Compound; Method; E_form [eV/atom]; measured
FeB-type titanium monosilicide; rVV10; -0.66; formation enthalpy -39.2 kcal/mol (orthorhombic)